Simulation summary

formula	symmetry	theory	average bond length from Hf to its 8 closest atoms [angstrom]	average bond length from Zr to its 8 closest atoms [angstrom]
HfZr3Ir4Sn4	Pm	r2SCAN	2.939	2.956